Calculated properties

With DFT-r2SCAN, we obtain for the bismuth scandium oxide BiScO₃ in R3c, No. 161 a computed bandgap energy of 3.60 eV.
Calculations on the barium ruthenium oxide BaRu₂O₆ in P-31m, No. 162 (double counting: following, kelvin: 600) with r²SCAN+DMFT at 600 K yield a smaller of the magnetic-ion shares of the valence and conduction band edge states in DMFT, taken as 0 when no gap exists or a wide band sets it of 0.00 %.